Computed values

When LuTa7O19 (space group P-6c2) is calculated with DFT-r2SCAN, the K/μ is 3.40, the longitudinal speed of sound is 5.67 km/s, the transverse elastic wave velocity vt is 2.61 km/s, the mean sound speed is 2.94 km/s, the Debye temperature TD is 379 K and the amorphous limit of the lattice thermal conductivity is 1.1 W m⁻¹ K⁻¹.
We ran DFT-r2SCAN on La4RuAu3 (space group Pm) (remark: metallic, and in good metals electrons carry most of the heat) and found that its K/μ is 3.55, its longitudinal speed of sound is 3.09 km/s, its transverse elastic wave velocity vt is 1.40 km/s, its mean sound speed is 1.57 km/s, its Debye temperature TD is 157 K and its amorphous limit of the lattice thermal conductivity is 0.37 W m⁻¹ K⁻¹.
We ran r2SCAN+U+rVV10 on rokühnite (FeCl2·2H2O) and found that its K/μ is 2.77, its longitudinal speed of sound is 4.21 km/s, its transverse elastic wave velocity vt is 2.08 km/s, its mean sound speed is 2.33 km/s, its Debye temperature TD is 303 K and its amorphous limit of the lattice thermal conductivity is 0.88 W m⁻¹ K⁻¹.
When LiYbPb (space group P-6m2) is calculated with DFT-r2SCAN (remark: metallic, and in good metals electrons carry most of the heat), the K/μ is 1.13, the longitudinal speed of sound is 3.11 km/s, the transverse elastic wave velocity vt is 1.98 km/s, the mean sound speed is 2.18 km/s, the Debye temperature TD is 223 K and the amorphous limit of the lattice thermal conductivity is 0.46 W m⁻¹ K⁻¹.